Compound  Symmetry  Functional  Imaginary part of the dielectric constant due to interband transitions at 3 eV  Imaginary part of the dielectric constant due to interband transitions at 5 eV
Ti3IrSe8  R-3m  r2SCAN+rVV10  8.6  8.1